DFT results

Task: estimate the SOGGA11 result for Zr<sub>2</sub>AuAl<sub>3</sub> [No. 166].
Answer: electronic density of states near the Fermi level (within about 0.2 eV) 0.724 states/eV per atom

Task: estimate the PET-OMat-S (machine-learned potential) result for Co<sub>2</sub>Au<sub>6</sub>Ni [No. 69].
Answer: bulk modulus 138 GPa

Q: What does HSE06 give for KTiF<sub>2</sub>Cl<sub>2</sub> [No. 123]?
A: The maximum site-projected spin moment is 0.909 μ_B.

Task: estimate the PBEsol result for TiNi5 [Cmmm] (-0.75% biaxial strain in the (001) plane).
Answer: volume per atom 10.9 Å³ per atom